Calculated properties

Calculations on a (001)-oriented surface of pyrite-type osmium diselenide (11.9 Å slab) with PET-OMat-S (machine-learned potential) yield a specific surface energy of 1.05 J m-2.